Q: What does DFT-LDA give for RP-phase Sr₅Ti₄O₁₃ with 1 Zr_Ti per 2 f.u. (zero-stress geometry, space group C2, axes taken from the ideal Ruddlesden-Popper cell, a ≤ b) (remark: not checked against measurements; functionals disagree on whether it's polar; includes local shifts around the defects)?
A: The mean polar displacement of Ti along a is 0.000 Å, the mean polar displacement of Ti along b is 0.000 Å, the mean polar displacement of Ti along c is 0.001 Å and the ionic polarization from formal charges is 0.6 μC/cm².

Q: What does r2SCAN+rVV10 give for S-doped anatase TiO₂ (1 S replacing O per 16 f.u.) (stress-free, space group P1, the ideal anatase cell's axes a ≤ b) (remark: not checked against measurements; functionals give different space groups; includes local shifts around the defects)?
A: The mean polar displacement of Ti along a is 0.042 Å, the mean polar displacement of Ti along b is 0.006 Å and the mean polar displacement of Ti along c is 0.000 Å.

Q: What does GGA-PBEsol give for a (101) superlattice of rutile TiO2 and SnO2 (3 and 1 cation planes in turn, stress-free, space group Pc, the ideal rutile cell's axes) (remark: not checked against measurements; the rutile cell can't hold a distortion that may lower it; functionals disagree on whether it's polar; undoped rutile TiO2 comes out much too soft)?
A: The mean polar displacement of Ti along a is 0.022 Å, the mean polar displacement of Ti along b is 0.000 Å and the mean polar displacement of Ti along c is 0.013 Å.

Task: estimate the DFT-LDA result for rutile TiO2 with 1 Sc for Ti and 1 Cl for O in 16 formula units (lowest arrangement found, stress-free, space group Cm, the ideal rutile cell's axes a ≤ b) (remark: not checked against measurements; the rutile cell can't hold a distortion that may lower it; undoped rutile TiO2 comes out much too soft; includes local shifts around the defects).
Answer: mean polar displacement of Ti along a 0.060 Å, mean polar displacement of Ti along b 0.060 Å and mean polar displacement of Ti along c 0.008 Å

Q: What does GGA-PBEsol give for a perovskite-type SrTiO₃/SrHfO₃ superlattice with (001) interfaces (period of 1 and 3 cation planes, no applied stress, Pc, pseudocubic lattice vectors with a ≤ b) (remark: not checked against measurements; omits the quantum motion that keeps real SrTiO3 non-polar)?
A: The mean polar displacement of Ti along a is 0.149 Å, the mean polar displacement of Ti along b is 0.149 Å and the mean polar displacement of Ti along c is 0.003 Å.

Task: estimate the GGA-PBEsol result for perovskite-phase BaTiO₃ with 1 indium and 1 niobium co-substituted for titanium in every 8 formula units (lowest-energy config. found, stress = 0, SG Cm, pseudocubic a ≤ b ≤ c) (remark: not checked against measurements; includes local shifts around the defects).
Answer: mean polar displacement of Ti along a 0.083 Å, mean polar displacement of Ti along b 0.083 Å and mean polar displacement of Ti along c 0.153 Å

Q: What does r2SCAN+rVV10 give for a perovskite cell of 8 BaTiO₃ units with co-substitution of 1 Ba by La and 1 Ti by Al (stress-free crystal modeled by one SQS with R3m symmetry, pseudocubic lattice constants a ≤ b ≤ c) (remark: not checked against measurements; includes local shifts around the defects)?
A: The mean polar displacement of Ti along a is 0.062 Å, the mean polar displacement of Ti along b is 0.062 Å and the mean polar displacement of Ti along c is 0.062 Å.

Task: estimate the r2SCAN+rVV10 result for perovskite SrTiO₃ with 2 Sr replaced by Pb in a supercell of 8 formula units (single quasirandom supercell, fully relaxed at zero pressure, Pm phase, pseudocubic lattice parameters a ≤ b ≤ c) (remark: not checked against measurements; omits the quantum motion that keeps real SrTiO3 non-polar; includes local shifts around the defects).
Answer: mean polar displacement of Ti along a 0.000 Å, mean polar displacement of Ti along b 0.061 Å and mean polar displacement of Ti along c 0.108 Å

Task: estimate the r2SCAN+rVV10 result for perovskite BaTiO3 with 1 Ca for Ba and 1 Zr for Ti in 8 formula units (one quasi-random cell, stress-free, space group R3m, pseudocubic axes a ≤ b ≤ c) (remark: not checked against measurements; includes local shifts around the defects).
Answer: mean polar displacement of Ti along a 0.108 Å, mean polar displacement of Ti along b 0.108 Å and mean polar displacement of Ti along c 0.108 Å